First-principles data

| compound | space group | case | method | remark | result |
|---|---|---|---|---|---|
| O2 molecule at an interstitial site in amorphous InGaZnO with an In:Ga:Zn ratio of 4:1:1 | - | charge -1, as a superoxide ion, with O bonded to In at 2.22 Å, In at 2.65 Å, and O bonded to In at 2.32 Å | r²SCAN | a learned potential made the glass | O–O bond length 1.316 angstrom; highest harmonic wavenumber of the defect with the host atoms frozen 1189 cm⁻¹; average Bader effective charge of the O in question -0.38 e |
| the gas-phase reaction AlF3(NH3) → AlF3 + NH3 | - | - | r²SCAN-D4//PBE0-D3(BJ) | this method missed its lab check | bond dissociation energy at 298 K (as an enthalpy) 168.8 kJ mol⁻¹ |
| isolated neutral Sc–Ni diatomic system | - | most stable electronic state found, E = 0 for the dissociated atoms | scalar-relativistic CCSD(T) | not checked against measurements | energy relative to the separated atoms at R = 0.25 Å 6664.1 eV; energy relative to the separated atoms at R = 0.3 Å 4269.3 eV; energy relative to the separated atoms at R = 0.35 Å 2876.6 eV; energy relative to the separated atoms at R = 0.4 Å 2032.6 eV; energy relative to the separated atoms at R = 0.45 Å 1484.2 eV; energy relative to the separated atoms at R = 0.5 Å 1073.2 eV |
| Al | #225 | substitutional Sn on the Al site at the (111) intrinsic stacking fault | PBEsol on rescaled r²SCAN geometries (VASP) | not checked against measurements | E_seg at the site nearest the fault plane, negative for binding -0.086 eV |
| MoSi2 | #139 | random distribution of Mo on the Si sublattice, 3.2 defects per 100 lattice sites, i.e. 5% of the Si sublattice, static lattice, directionally averaged | r²SCAN + Kubo-Greenwood on PBEsol geometries | not checked against measurements; the true value may be far higher, owing to localization; the host has few or slow carriers, so it may be off severalfold; run without spin, though such a defect may be magnetic | ρ0 414 μΩ-cm; concentration-normalised residual resistivity of the defects 130 μΩ cm per % of sites |
| α-Al2O3 | R-3c | Ge migration by the vacancy mechanism, path: the lowest for long-range travel within one plane, on Al's site, paired with a vacancy of Al, charge -2 | HSE | a rival form or path lies close; not checked against measurements | lowest principal component of the activation elastic dipole tensor, transition state minus the orientation average of the ground state (positive if the crystal expands) -10.8 eV; intermediate principal value of the saddle-point elastic dipole tensor relative to the orientation-averaged ground state (positive = expansive) -0.4 eV; largest principal value of the saddle-point elastic dipole tensor relative to the orientationally averaged ground-state dipole tensor (positive for lattice expansion) 19.5 eV |
| perovskite cell of 8 CaTiO3 units with co-substitution of 1 Ca by La and 1 Ti by Al | - | single stress-free SQS cell, P1, axes apc ≤ bpc ≤ cpc | DFT-LDA | the same calculation in r2SCAN+rVV10 missed its lab check | polar soft-mode frequency ωSM along a 94 cm⁻¹; frequency of the soft mode polarized along b 82 cm⁻¹; frequency of the c-polarised soft phonon 77 cm⁻¹; soft-mode dielectric strength normalised to the sum over all polar phonons (E ∥ a) 0.14; soft-mode share of the b-axis lattice permittivity 0.30; ratio of the soft-mode dielectric strength to the ionic permittivity along c 0.47 |
| amorphous Ta2O5 with 4.7 OH per nm² | - | MoO2Cl2 adsorbed on a full inhibitor layer of (dimethylamino)trimethylsilane (bound by SiMe3(NMe2) + H* → SiC3H9* + C2H7N; 3.9 per nm²), less one molecule per cell,, 1.27 nm² cell, gas at 10 Pa | transition-state theory on HSE06-D3(BJ)//r²SCAN+rVV10 | not checked against measurements; one patch of a glass that a learned potential made; the slab has a lower form; with estimated vibrations | log10 of the fractional coverage of physisorbed or chemisorbed intact molecules in equilibrium with the gas at 400 °C, not counting reactions -6.7 |
| gas-phase dissociative ionization e⁻ + nPrNH2 → CH3CH2CHNH2 + H⁺ + 2 e⁻ | - | parent molecule: propylamine | r²SCAN-D4//ωB97X-D3(BJ) | - | thermochemical reaction threshold ΔE(0 K) 17.25 eV |
| hexagonal La2O3 | - | W interstitial defect | r²SCAN with HSE06 band edges | a lower state may be missing; an unsure finite-size correction; such peaks were too low in GaN | free-to-bound emission peak (radiative electron capture, initial q = +6) 1.84 eV |
| CH2NCH2* → CH2NCH* + H* on the Si-terminated tetragonal WSi2(112) surface | - | - | r²SCAN+rVV10//rev-vdW-DF2 | not checked against measurements | energy change of the surface reaction, each species adsorbed on its own 0.24 eV |
| reaction Rh(acac)3* → Rh(CH3C(O)CHC(CH2)O)(acac)2* + H* on Rh(111) precovered with 23.5 B per nm² | - | 1.57 nm² cell, acac: acetylacetonate | harmonic transition-state theory on r²SCAN+rVV10//rev-vdW-DF2 | the same calculation in rev-vdW-DF2 missed its lab check on clean surfaces' barriers; the surface itself rearranges; the layer has a lower arrangement that the search missed; the search may have missed a lower arrangement of the layer; the slab's lower magnetic state isn't used | log10(kf/s⁻¹) at 200 °C 3.6; log10(kf/s⁻¹) at 300 °C 5.1; log10(kf/s⁻¹) at 400 °C 6.2 |